formula & symmetry & system & method & remark & result & experiment \\
\hline
trigonal InBN2 & P3m1 & at a pressure of 4 GPa & PBEsol & - & lowest zone-center optical phonon frequency (negative if imaginary) 182.1 cm^-1 & - \\
cubic yttrium scandate & Pm-3m & - & r2SCAN & - & crystallographic density Dx 4.738 g cm⁻³; average nearest-neighbor distance 2.163 Å; unit-cell edge length a 3.995 Å; closest interatomic contact involving scandium 1.997 Å & YScO3 (perovskite, Pnma): density = 4.931 g/cm³ (from unit-cell volume) \\
rhombohedral Ga3AlP4 & R3m & biaxial ε∥ = -1.2%, (0001) plane & PBE & - & strain perpendicular to the (0001) plane 0.536 % & - \\
HfMoSi & Pnma & +2.25% shear strain between [010] and [001] & PBEsol & - & average nearest-neighbor distance 2.553 Å; distance from hafnium to the closest atom in its first coordination shell 2.704 Å; distance from Hf to its farthest first-shell neighbor 3.085 Å & - \\
monoclinic MgZn3O4 & Cm & Cm-ordered & rigid-ion Morse (force field) & - & configurational energy relative to the ordered Pm structure containing 38% unlike pairs 0.117 meV/atom & - \\
monoclinic Mg6CdZnO8 & P2/m & biaxial ε∥ = +1%, (010) plane & PBEsol & - & strain energy 1.780 meV/atom; mean biaxial stress (tension positive) 3.267 GPa & - \\
Hf2Zr2CN3 & R-3m & - & PET-OMat-S (machine-learned potential) & without LO-TO splitting & maximum zone-center phonon frequency (no LO-TO splitting) 583 cm^-1 & - \\
rhombohedral CuIn & R-3m & at a pressure of 15 GPa & r2SCAN & - & average volume per atom 15.5 Å³/atom & - \\
rhombohedral TlAlNP & R3m & at a pressure of 3 GPa & r2SCAN+D3(BJ) & - & average volume per atom 16.7 Å³/atom & - \\
tetragonal CaLaAlO4 & I4mm & - & r2SCAN & - & enthalpy of formation -3.53 eV atom⁻¹ & - \\
tetragonal Al4PSb3 & P-4m2 & +4.5% shear deformation between [001] and [110] & GW (G0W0 from PBE) & - & theoretical bandgap energy 1.23 eV & - \\
orthorhombic sodium niobate & Amm2 & - & PBE0@PBE & - & theoretical bandgap energy 4.61 eV & NaNbO3 (perovskite, Pbcm): band gap = 3.3 eV \\
tetragonal La3TiAl2O9 & P4/mmm & - & PBEsol & - & magnetic moment per atom 0.05 μB per atom & - \\
tetragonal NiPdGe & P4/nmm & - & PBEsol & - & enthalpy of formation -0.51 eV atom⁻¹ & - \\
Bi2CdS4 & I-42d & - & PBE & - & electron effective mass 0.23 m₀ & - \\
tetragonal tin disulfide & I-42d & - & r2SCAN+D3(BJ) & - & ΔE relative to Fd-3m 97.70 meV/atom & - \\
orthorhombic tin selenide & Pnma & - & rev-vdW-DF2 & - & G_Hill 18.37 GPa; aggregate Young's modulus Y (VRH) 45.67 GPa; Poisson's ratio from the Hill-averaged bulk and shear moduli 0.243 & shear modulus = 16 GPa (α), Young's modulus = 39 GPa (α), Poisson's ratio = 0.22 (α) \\
orthorhombic Tb2VB4 & Ibam & - & PBE & - & enthalpy of formation 0.07 eV atom⁻¹ & - \\
Mg3ZnO4 & P-43m & -0.5% biaxial strain in the (001) plane & PBE & - & strain energy 0.230 meV/atom; mean biaxial stress (tension positive) -0.531 GPa & - \\
HfN & Fm-3m & on the lattice of NbN & LAK & - & DOS within ~0.2 eV of EF 0.272 states/eV per atom; average Fermi velocity 11.85 10⁵ m/s & - \\
tetragonal La2S2Te & I4/mmm & at a pressure of 6 GPa & PBEsol & doubtful & orientationally averaged electronic relative permittivity εr,∞ 10.94; orientationally averaged refractive index in the long-wavelength limit 3.307 & - \\
orthorhombic TiAgCoAl & Pmmm & in the unit cell of TiRhCoAl & LAK & - & magnetic moment per atom 0.39 μB per atom & - \\
tetragonal Mg4CuSe5 & I4/mmm & biaxial ε∥ = +1.5%, (001) plane & PBEsol & - & DOS within ~0.2 eV of EF 0.328 states/eV per atom; strain energy 3.692 meV/atom; mean biaxial stress (tension positive) 1.939 GPa & - \\
monoclinic PbSi5C2Ge4 & Cm & - & GFN1-xTB (tight binding) & doubtful: the gap is so narrow that the bands may be crossed or inverted & theoretical smallest valence-to-conduction band gap at the same k-point 0.037 eV & - \\
hexagonal Sc3CuS3Te2 & P-62m & - & LDA & - & average volume per atom 31.0 Å³/atom & - \\
monoclinic Si5GeN8 & Pm & biaxial ε∥ = -1.5%, (001) plane & GFN1-xTB (tight binding) & - & electron effective mass 0.83 m₀ & - \\
cubic cobalt & Fm-3m & FM spin arrangement & r2SCAN & - & magnetic moment per atom 1.82 μB per atom & Co (close-packed cubic, Fm-3m): saturation moment per atom = 1.7 μB \\
rhombohedral Fe2HfTiO6 & R3 & - & LDA & doubtful: the run may have ended in a false, metastable or unconverged electronic or spin state & theoretical bandgap energy 0.00 eV & - \\
NASICON-type RbSn2P3O12 & - & +1.6% axial strain in the [0001] direction & PBEsol & - & theoretical bandgap energy 3.55 eV & - \\
tetragonal WReO6 & P4/mmm & - & PBEsol & - & DOS within ~0.2 eV of EF 0.169 states/eV per atom & - \\
orthorhombic SnGe2N4 & Imma & biaxial ε∥ = -0.75%, (001) plane & PBE & - & distance from Sn to its farthest first-shell neighbor 2.166 Å; strain perpendicular to the (001) plane 0.616 % & - \\
cubic Rb4CrS4 & P-43m & - & LDA & - & hole conductivity effective mass (directional harmonic mean) 2.398 m₀; max. atomic spin moment ms 1.782 Bohr magnetons & - \\